Simulation summary

r2SCAN's bands fitted to HSE06's (with spin-orbit coupling) predicts that RbAu (#225) (temperature: 300, bands: hse06, carriers: holes, doping: 19) has a band gap of the bands used, in HSE06 with spin-orbit coupling of 2.52 eV.